r2SCAN meta-GGA predicts that a Ge dangling bond (backed by two Si and one Ge) with added OH near the interface of SiO2 on relaxed Si0.75Ge0.25(001) (0.9 Å into the Si0.75Ge0.25 from interface 1) (remark: one site in one model; a lower electronic state wasn't relaxed; the site was built around H, so may be tight; a lower structure may be missing; the passivant also bonds to other atoms; its rebonding leaves an atom further out short of a bond; not checked against measurements) has an E_bind (>0 = bound) relative to free OH•, charge +1 before and after of 3.74 eV. HISS gives an O dangling bond (backed by one Si) with added OH near the interface of SiO2 on Si(001) (model 2) (within non-crystalline SiO2, 3.8 Å from interface no. 2) (remark: one site in one model; the site was built around H, so may be tight; a lower structure may be missing; not checked against measurements) an E_bind (>0 = bound) relative to free OH•, charge 0 before and after of 1.89 eV. HSE06 hybrid DFT gives an N dangling bond (backed by two Si) with added OH near the interface of Si4O5N2 on Si(001) (4.5 Å into the amorphous Si4O5N2 from interface 2) (remark: one site in one model; the site was built around H, so may be tight; a lower structure may be missing; not checked against measurements) an E_bind (>0 = bound) relative to free OH•, charge 0 before and after of 2.83 eV, an Eb(OH) relative to the isolated OH radical, Eb > 0 if bound, EF = EV of Si of 2.48 eV, an Eb relative to an isolated OH radical (positive if bound), EF at midgap of Si of 1.92 eV and an energy released on binding a free OH radical, Fermi level at the conduction band minimum of Si of 1.36 eV.